crystal  space group  system  functional  theoretical E_gap [eV]
Ga2Se2Te  I41md  -  LDA (VWN)  1.54
BeHgSiGeAs4  I-4  SL with (m, n) = (1, 1)  rSCAN  0.68